* amorphous SiO<sub>2</sub> surface at a coverage of 4.1 Si-CH<sub>3</sub> groups per nm², surface C atom (bonded to 3 H, and to C of the adsorbate; 1.7 Å below the adsorbate-free surface's top heavy atom) beside reacted butanal (turned into C5H11O (with CH3 from the slab, on Si)), adsorbed at a surface density of 0.69 × 10¹⁴ per cm²: PBEsol ΔSCF on r2SCAN+rVV10 geometries (remark: its lab check passed, but had no case like this; one small patch, and a learned potential made the glass; other products may be lower) C 1s binding energy (referenced to the vacuum level of the adsorbate-free surface, calibrated to one measured line) 289.16 eV